## rhombohedral Sn₄AgPd₂ (space group R3̄m, no. 166)
MACE-MPA-0 (machine-learned potential) results
bulk modulus B: 65 GPa

## Mo₂WTa, (010)-oriented film, ~9 Å thick, indexed on the ordered crystal's axes
LDA results
DOS within ~0.2 eV of E_F: 0.696 states/eV per atom